DFT results

CIn2KP in P4mm, no. 99, -2.25% (110) biaxial strain, out-of-plane dimension fixed; MACE-MPA-0 (machine-learned potential); total energy per atom referenced to zero strain: 4.937 meV atom⁻¹; ⟨σ_∥⟩ (tension positive): -1.223 GPa
Ca4HfN4 in P-1, no. 2, -2% equibiaxial strain in (100); DFT (PBEsol); total energy per atom referenced to zero strain: 7.013 meV atom⁻¹; ⟨σ_∥⟩ (tension positive): -3.286 GPa
ordered In0.5Al0.5P in P-4m2, no. 115, +1.6% (001) biaxial strain, out-of-plane dimension fixed; DFT (PBE); total energy per atom referenced to zero strain: 5.417 meV atom⁻¹; ⟨σ_∥⟩ (tension positive): 2.407 GPa
ordered Sn0.3Ge0.4Si0.3 in Cm, no. 8, +1% equibiaxial strain in (11-20); GFN1-xTB (tight binding); total energy per atom referenced to zero strain: 1.742 meV atom⁻¹; ⟨σ_∥⟩ (tension positive): 1.125 GPa